1. Ta(NH)Br3 adsorbed on N-terminated ε-TaN(10-11): RPBE//rev-vdW-DF2 (remark: the same calculation in rev-vdW-DF2 missed its lab check; some starts fell apart, so it may be short-lived) formation energy (against Ta(s), HBr(g), NH3(g) and H2(g)) -5.40 eV
2. Al in Fm-3m, Sn on Al's site at the coherent twin boundary on (111), relative to its site in the bulk: RPBE on rescaled r2SCAN geometries (VASP) (remark: not checked against measurements) site energy (0.0 Å from the fault's middle, in hexagonal stacking) -0.080 eV, site energy (2.3 Å from the fault's middle, in cubic stacking) -0.015 eV